Computed values

We ran DFT-r2SCAN on an In atom (bonded to 5 O; 3.96 Å from the defect) at interstitial H (charge -1; as H on metal; nearest metals Ga at 1.5 Å, Ga at 3.2 Å and In at 4.0 Å) in amorphous InGaZnO4 of low density (4.75 g/cm³) (remark: not checked against measurements; a learned potential made the glass; usually not the lowest form at this charge; without the cell's charged background, about 0.2 eV higher per unit of positive charge; with the core hole its sign may differ) and found that its initial-state ΔBE(In 1s) vs. the In mean in the defect-free film is 0.25 eV and its initial-state ΔBE(In 1s) vs. the same atom without the defect is 0.00 eV.